First-principles data

Formula; System; Method; Remark; IR intensity per cell from the dynamic dipole normal to the surface [km/mol]
hydroxylated α-cristobalite SiO2(101) (single silanols, 4.9 OH/nm²); band of the O-H stretch of hydrogen-bonded OH bonded to Si (2 modes per cell) at the reacting site before the step O-Hf(C5H5)(OH)2* + H2O → O-Hf(OH)3* + CpH (earlier: HfCp(NMe2)3 binds at O-H and loses NMe2 as HNMe2, then H2O replaces the grafted group's NMe2 with OH, releasing HNMe2 (twice)), 1.6 nm² supercell; r2SCAN+rVV10; not checked against measurements; 310